formula & system & theory & remark & result \\
\hline
neutral complex [Hf(C2H2O3)(OH)2(H2O)3] in water & pentagonal bipyramidal, singlet, ligand bound by 1 alcohol O and 1 carboxyl O; ligand, in any protonation state: glycolate & B3LYP-D4/C-PCM with no outer waters & - & r(O–H) for the most positive H 0.971 Å; ZPE 374.6 kJ/mol; Hf coordination number 7 \\
h-BN & calcium-for-boron substitution & DFT-HSE06 & not checked against measurements & max. stable charge state q 1 e; lower limit of the stable charge states -1 e \\
SiFI on Si-terminated tetragonal MoSi2(112) & - & optB88-vdW//rev-vdW-DF2 & the same calculation in rev-vdW-DF2 missed its lab check; some starts fell apart, so it may be short-lived & E_form using HF, SiH4, HI and H2 gases as references -2.68 eV \\
reaction tmm* + O* → CH2C(CH)CH2* + OH* on Mo(111) & tmm: trimethylenemethane & optB88-vdW//rev-vdW-DF2 & not checked against measurements & surface reaction energy ΔE, each adsorbate in its own cell 0.68 eV \\